DFT results

A surface Ta atom (bonded to 5 N, and to O of the adsorbate; 0.6 Å below the adsorbate-free surface's top heavy atom) beside reacted acetic acid (split into C2H3O (on Ta) and OH (on Ta)) on clean, distorted cubic TaN(100) surface (coverage 0.65 × 10¹⁴ cm⁻²) was studied in RPBE ΔSCF on r2SCAN+rVV10 geometries (remark: its lab check passed, but had no case like this; the thin slab distorts; the surface is metastable, as it has a lower form; the slab is probably too thin, so it may be 0.4 eV off; other products may be lower), where its Ta 4f7/2 chemical shift referenced to the substrate's own Ta 4f7/2 line equals -0.17 eV.